Calculated properties

Calculations on CuZnSn in Fmmm with PET-MAD-S 1.6 (machine-learned potential) yield a lowest zone-center optical phonon frequency (negative if imaginary) of 59.67 cm-1.
Calculations on ordered SnS<sub>1.25</sub>Se<sub>0.75</sub> in P3m1 with MACE-MPA-0+D3(BJ) (machine-learned potential) yield a lowest zone-center optical phonon frequency (negative if imaginary) of 63.99 cm-1.
With PBEsol, we obtain for BaSnO<sub>2</sub> in P2<sub>1</sub>/c a lowest zone-center optical phonon frequency (negative if imaginary) of 48.17 cm-1 and an orientationally averaged electronic relative permittivity ε<sub>r</sub>,∞ of 5.814.
With SevenNet-0+D3(BJ) (machine-learned potential), we obtain for Zn<sub>6</sub>SeTe<sub>5</sub> in C2 a lowest zone-center optical phonon frequency (negative if imaginary) of 45.37 cm-1.
With PBEsol, we obtain for In<sub>4</sub>GaPAs<sub>4</sub> in I-4m2 a lowest zone-center optical phonon frequency (negative if imaginary) of 40.20 cm-1.
With SevenNet-0 (machine-learned potential), we obtain for ZrRuNiSi2 in I-4m2 a lowest zone-center optical phonon frequency (negative if imaginary) of 114.6 cm-1.
Calculations on IrCuAl<sub>4</sub> in I422 with MACE-MPA-0 (machine-learned potential) yield a lowest zone-center optical phonon frequency (negative if imaginary) of 133.0 cm-1.
Calculations on In4Te2SeS in Pm with PBE+D3(BJ) yield a lowest zone-center optical phonon frequency (negative if imaginary) of 36.25 cm-1.